Computed values

compound  symmetry  case  theory  remark  result  measured
hexagonal Y4GeN3  P6_3/mmc, hexagonal  -  r²SCAN  -  E_f -1.6 eV per atom  -
tetragonal MnCo3Ga4  P4/mmm, tetragonal  -  r²SCAN  -  elongation of the equilibrium crystal shape 1; Wulff shape flatness 1.04; ⟨γ⟩_Wulff 1.443 J m⁻²; formation energy E_f of 5 nm NPs -0.036 eV per atom; equilibrium crystal shape (ECS) sphericity Ψ 0.92  -
orthorhombic Ca3Mo2O7  Cmc2_1, orthorhombic  neutral molybdenum vacancy  r²SCAN  -  total magnetic moment difference (cell with one vacancy minus perfect cell) 0.00 μ_B  -
cubic HgBe26Se27 (110) surface  F-43m, cubic  -  r²SCAN  -  γ_surf 0.5 J m⁻²  -
trigonal BiCuTe2  P3m1, trigonal  neutral tellurium vacancy, Te-rich  r²SCAN+rVV10  -  ΔE_f 1.9 eV  -
tetragonal Co2Pt3  I4/mmm, tetragonal  -  r²SCAN  -  cell volume per atom 14 Å³/atom  -
cubic Sr4MgFe3O12  Im-3m, cubic  -  r²SCAN  -  crystal density 5.42 g/cc; energy relative to the most stable decomposition products -14 meV per atom; cohesive energy (E_coh) 5.19 eV per atom; N(E_F) 0.17 per eV per atom  -
cubic ordered ScIn0.75Al0.25  Im-3m, cubic  -  r²SCAN  the magnetic order is undecided  max. atomic moment 0.15 μ_B; J_s 0.00 T; magnitude of the spin polarization at the Fermi level 0.00 %; magnetic energy difference ΔE = E_other − E_FM (lowest-energy other order) -1 meV per magnetic atom  -
tetragonal Hf3SiO8  I-42m, tetragonal  -  HSE  -  computed energy band gap 6.3 eV  -
monoclinic LiZr4Te8  C2/m, monoclinic  -  r²SCAN  -  crystal density 5.84 g/cc; energy relative to the most stable decomposition products -2 meV per atom; cohesive energy (E_coh) 4.37 eV per atom; N(E_F) 0.36 per eV per atom  -
orthorhombic Ir2Al  Pnma, orthorhombic  -  r²SCAN  -  E_form of the lowest-energy stoichiometric antisite pair 1.01 eV  -
CaP2O6  P21/c  -  r²SCAN  -  crystal density 2.86 g/cc; energy relative to the most stable decomposition products -12 meV per atom; cohesive energy (E_coh) 5.60 eV per atom  density = 2.872 g/cm³ (monoclinic, crystalline polyphosphate fibre)